First-principles data

[HSE06] monoclinic HfO₂, Cuᵢ-N_O complex, lowest-energy configuration for each charge state (remark: not checked against measurements): lowest principal elastic dipole moment at charge 0 (positive sign: defect expands the lattice) = 6.3 eV, middle principal value of the elastic dipole tensor P_ij at q = 0 (positive = expands the crystal) = 8.7 eV, largest principal value of the elastic dipole tensor in charge state 0 (positive for lattice expansion) = 14.3 eV
[RPBE on r²SCAN geometries] TiAlN2 [I41/amd], Li migration by the interstitial mechanism, an ordered alloy (remark: not checked against measurements): diffusion barrier along [001] = 0.77 eV, migration barrier in all three dimensions = 1.16 eV, formation energy of the highest transition state for Li migration, referenced to bulk Li = 5.06 eV
[LAK on r²SCAN geometries] amorphous-phase In₂O₃, In atom (bonded to 4 O; to 5 O without the defect; 2.36 Å from the defect) at an O vacancy holding one H (charge +1; as H on metal; the missing O was bonded to 4 In; nearest metals In at 2.2 Å, In at 2.2 Å, In at 2.4 Å, In at 2.6 Å and In at 3.6 Å) (remark: such values missed their lab check, which had only other elements; a learned potential made the glass; includes a lasting rearrangement of the glass; the sign means little, as η is near 1): C_Q(¹¹⁵In) = 229 MHz
[ωB97M-V//ωB97X-D3(BJ)] gas-phase reaction e + B(OH) → B⁺ + OH + 2e (remark: not checked against measurements): 0 K thermochemical limit for the reaction = 15.09 eV